## Cl on O's site in a stack of orthorhombic Hf0.5Zr0.5O2 between W(001) electrodes with 6.0 more O per nm², 1.5 Å from the outermost atomic plane of the electrode at interface 1, coordinated by 1 W and 2 Zr, 7.5×10¹³ cm⁻²
r2SCAN meta-GGA results
remark: one site in one model; the defect moves or rebonds away from this site; only its sign was checked against measurements
electron barrier shift (positive for an increase in effective work function): -0.01 eV

## interstitial F in a stack of orthorhombic Hf0.5Zr0.5O2 between TiN(111) electrodes, 1.1 Å from the electrode's outer plane at interface 1, 6.3×10¹³ per cm²
DFT (PBEsol) results
remark: one site in one model; the oxide holds a little charge at the Fermi level; only its sign was checked against measurements
electron barrier shift (positive for an increase in effective work function): 0.00 eV

## interstitial F in a stack of monoclinic HfO2(010) between TiN(001) electrodes, 2.0 Å from the electrode's outer plane at interface 1, 9.4×10¹³ per cm²
HSE06 hybrid DFT results
remark: one site in one model; the defect moves or rebonds away from this site; includes another atom's leaving its site; includes a wider rearrangement of the stack; only its sign was checked against measurements
electron barrier shift (positive for an increase in effective work function): 0.38 eV

## Al on Ti's site in a stack of monoclinic HfO2(001) between Ti3AlC(001) electrodes, in the electrode's outer plane at interface 1, at a site bonded to 4 Al + 1 C + 1 O, 7.5×10¹³ per cm²
DFT (PBEsol) results
remark: one site in one model; the oxide holds a little charge at the Fermi level; only its sign was checked against measurements
electron barrier shift (positive for an increase in effective work function): 0.09 eV

## O vacancy in a stack of amorphous HfO2 and amorphous SiO2 between TiN(001) electrodes with 1.7 more O per nm², 4.1 Å from the electrode's outer plane at interface 2 (with the amorphous SiO2), in the amorphous SiO2, at a site bonded to 2 Si, 8.6×10¹³ per cm²
r2SCAN meta-GGA results
remark: one site in one model; only its sign was checked against measurements
electron barrier shift (positive for an increase in effective work function): 0.10 eV

## Cl_O substitutional defect in the Pt(111)/m-HfO$_{2}$(010)/Pt(111) heterostructure, 2.1 Å from the outermost atomic plane of the electrode at interface 1, coordinated by 2 Hf and 1 Pt, 9.4×10¹³ cm⁻²
HSE06 hybrid DFT results
remark: one site in one model; run without spin; only its sign was checked against measurements
electron barrier shift (positive for an increase in effective work function): -0.26 eV

## N at the position of one O atom in amorphous SiO$_{2}$ between Pt(111) electrodes, 1.3 Å from the outermost atomic plane of the electrode at interface 1, coordinated by 2 Pt and 1 Si, 9.9×10¹³ cm⁻²
DFT (PBEsol) results
remark: one site in one model; only its sign was checked against measurements
electron barrier shift (positive for an increase in effective work function): -0.13 eV

## N at the position of one O atom in amorphous Al$_{2}$O$_{3}$ between Mo(110) electrodes, 1.1 Å from the outermost atomic plane of the electrode at interface 1, coordinated by 1 Al and 3 Mo, 8.9×10¹³ cm⁻²
DFT (PBEsol) results
remark: one site in one model; only its sign was checked against measurements
electron barrier shift (positive for an increase in effective work function): 0.00 eV

## Ta vacancy in a stack of monoclinic HfO2(001) between TaC(001) electrodes, outermost electrode layer at interface 1, site coordinated by 5 C + 1 O, 7.5×10¹³ cm⁻²
LAK results
remark: one site in one model; only its sign was checked against measurements
electron barrier shift (positive for an increase in effective work function): 0.16 eV

## W on Si's site in a stack of amorphous SiO2 between W(110) electrodes with 1.8 more O per nm², 2.2 Å from the electrode surface plane at interface 1, coordinated by 4 O, 8.8×10¹³ cm⁻²
DFT (PBEsol) results
remark: one site in one model; the defect moves or rebonds away from this site; includes another atom's leaving its site; includes a wider rearrangement of the stack; another form of the defect shifts it differently; only its sign was checked against measurements
electron barrier shift (positive for an increase in effective work function): 0.25 eV

## O on N's site in a stack of amorphous Al2O3 between TiN(001) electrodes with 5.2 more O per nm², in the electrode's outer plane at interface 1, at a site bonded to 5 Ti, 8.6×10¹³ per cm²
LAK results
remark: one site in one model; only its sign was checked against measurements
electron barrier shift (positive for an increase in effective work function): -0.07 eV

## one Al atom replacing W in the W(110)/a-HfO$_{2}$/W(110) structure with 6.2 added O per nm², outermost electrode layer at interface 1, site coordinated by 2 O + 6 W, 8.8×10¹³ cm⁻²
HSE06 hybrid DFT results
remark: one site in one model; includes a wider rearrangement of the stack; only its sign was checked against measurements
electron barrier shift (positive for an increase in effective work function): 0.00 eV

## interstitial H in a stack of amorphous SiO$_{2}$ between TaN(001) electrodes with 4.0 extra O per nm², 1.6 Å from the outermost atomic plane of the electrode at interface 1, 8.0×10¹³ cm⁻²
HSE06 hybrid DFT results
remark: one site in one model; only its sign was checked against measurements
electron barrier shift (positive for an increase in effective work function): 0.25 eV

## Al_Ta substitution in the TaN(001)/amorphous HfO$_{2}$/TaN(001) sandwich, outermost electrode layer at interface 1, site coordinated by 5 N + 1 O, 8.0×10¹³ cm⁻²
HSE06 hybrid DFT results
remark: one site in one model; only its sign was checked against measurements
electron barrier shift (positive for an increase in effective work function): -0.05 eV

## Ti replacing Zr in the TiN(001)/m-ZrO$_{2}$(010)/TiN(001) MIM stack, 2.0 Å from the outermost atomic plane of the electrode at interface 1, coordinated by 1 N and 6 O, 9.2×10¹³ cm⁻²
r2SCAN meta-GGA results
remark: one site in one model; only its sign was checked against measurements
electron barrier shift (positive for an increase in effective work function): 0.29 eV

## interstitial N in the stack W(110)/amorphous Al$_{2}$O$_{3}$/W(110), with 6.2 additional O/nm², 1.3 Å from the outermost atomic plane of the electrode at interface 1, 8.8×10¹³ cm⁻²
DFT (PBEsol) results
remark: one site in one model; the defect moves or rebonds away from this site; includes a wider rearrangement of the stack; another form of the defect shifts it differently; only its sign was checked against measurements
electron barrier shift (positive for an increase in effective work function): 0.13 eV

## N at the position of one O atom in amorphous Al$_{2}$O$_{3}$ between Ru(0001) electrodes, 1.4 Å from the outermost atomic plane of the electrode at interface 1, coordinated by 2 Al and 1 Ru, 10.5×10¹³ cm⁻²
LAK results
remark: one site in one model; the defect moves or rebonds away from this site; only its sign was checked against measurements
electron barrier shift (positive for an increase in effective work function): -0.20 eV

## Si on Ru's site in a stack of amorphous SiO2 between Ru(0001) electrodes with 1.1 more O per nm², in the electrode's outer plane at interface 1, at a site bonded to 1 O + 9 Ru, 10.5×10¹³ per cm²
LAK results
remark: one site in one model; only its sign was checked against measurements
electron barrier shift (positive for an increase in effective work function): 0.21 eV

## TiN(001)/a-Ta$_{2}$O$_{5}$/TiN(001) stack with an interstitial H, 1.1 Å from the outermost atomic plane of the electrode at interface 1, 8.6×10¹³ cm⁻²
HSE06 hybrid DFT results
remark: one site in one model; the oxide holds a little charge at the Fermi level; only its sign was checked against measurements
electron barrier shift (positive for an increase in effective work function): -0.04 eV

## interstitial O in an Mo(110)-electroded amorphous SiO$_{2}$ stack with an areal O excess of 1.8 nm⁻², 1.4 Å from the outermost atomic plane of the electrode at interface 2, 8.9×10¹³ cm⁻²
LAK results
remark: one site in one model; includes a wider rearrangement of the stack; only its sign was checked against measurements
electron barrier shift (positive for an increase in effective work function): 0.01 eV

## F_O substitution in the TaN(001)/amorphous Al$_{2}$O$_{3}$/TaN(001) sandwich, 2.0 Å from the outermost atomic plane of the electrode at interface 1, coordinated by 2 Al and 1 Ta, 8.0×10¹³ cm⁻²
DFT (PBEsol) results
remark: one site in one model; only its sign was checked against measurements
electron barrier shift (positive for an increase in effective work function): -0.20 eV

## H_O substitutional defect in the Mo(110)/m-HfO$_{2}$(010)/Mo(110) heterostructure, 1.8 Å from the outermost atomic plane of the electrode at interface 1, coordinated by 2 Hf and 2 Mo, 9.4×10¹³ cm⁻²
HSE06 hybrid DFT results
remark: one site in one model; the defect moves or rebonds away from this site; only its sign was checked against measurements
electron barrier shift (positive for an increase in effective work function): 0.02 eV

## oxygen interstitial in an platinum(111)/amorphous Al$_{2}$O$_{3}$/platinum(111) stack, 1.2 Å from the outermost atomic plane of the electrode at interface 1, 9.9×10¹³ cm⁻²
HSE06 hybrid DFT results
remark: one site in one model; run without spin; only its sign was checked against measurements
electron barrier shift (positive for an increase in effective work function): 0.11 eV

## H at the position of one O atom in amorphous HfO$_{2}$ between Ru(0001) electrodes, 1.0 Å from the outermost atomic plane of the electrode at interface 1, coordinated by 3 Hf and 1 Ru, 10.5×10¹³ cm⁻²
r2SCAN meta-GGA results
remark: one site in one model; the defect moves or rebonds away from this site; only its sign was checked against measurements
electron barrier shift (positive for an increase in effective work function): -0.19 eV